Calculated properties

Compound  Space group  System  Functional  Result
1T-HfS2  -  uniaxial strain ∥ [11-20]: +1.5%  r²SCAN+D3(BJ)  ⟨ε⊥⟩ -0.275 %
Mg4Cl3FAt4  I-42m, No. 121  -  PET-MAD-S 1.6+D3(BJ) (machine-learned potential)  min. optical phonon freq. at Γ (imag. as negative) -103.0 cm-1